Simulation summary

Crystal & Case & Theory & Average nearest-neighbor distance ⟨d$_{NN}$⟩ [angstrom] & Film thickness (nucleus to nucleus) [angstrom] & Shortest interatomic distance [angstrom] \\
\hline
alpha-cristobalite silica & (001) surface plane, slab thickness = 8.6 Å & LDA & 1.592 & 7.377 & 1.522 \\